## ScZn2In [Cmcm]
r²SCAN results
occupation n_3d per Sc atom: 2.3
normalized first moment of the occupied Sc 3d projected density of states about E_F: -1.72 eV
occupation n_3d per Zn atom: 10
normalized first moment of the occupied Zn 3d projected density of states about E_F: -7.56 eV
occupation n_5s per In atom: 1.4
normalized first moment of the occupied In 5s projected density of states about E_F: -5.98 eV